r2SCAN+rVV10 gives Ca2Zn(PO4)2·2H2O (P-1) a calculated electronic band gap of 5.66 eV.
hybrid DFT (HSE06) gives Cs<sub>4</sub>SiS<sub>4</sub> (P4<sub>2</sub>/nmc, tetragonal) a calculated E<sub>g</sub>^dir of 3.72 eV.
r2SCAN+rVV10 gives Li(NH3)BH4 (P212121) a density ρ of 0.74 g/cm^3, an E<sub>hull</sub> (compound itself excluded from the hull) of -14 meV per atom and an atomisation energy per atom of 3.30 eV atom⁻¹. Measurements on Li(NH3)BH4 (Pnma) find a density of 0.673 g/cm³ (powder).
hybrid DFT (HSE06) gives cadmoselite (CdSe) a calculated E<sub>g</sub>^dir of 1.58 eV. In experiments on it, the band gap is 1.8 eV (295 K).